DFT results

| Crystal | Space group | Case | Theory | Atomic volume [Å3/atom] |
|---|---|---|---|---|
| monoclinic GaAlO3 | - | uniaxially strained by -1.6% along [100] | CHGNet 0.3.0+D3(BJ) (machine-learned potential) | 10.1 |
| PdNiSi4 | R-3m, rhombohedral | external pressure of 2.5 GPa | GGA-PBEsol | 14.3 |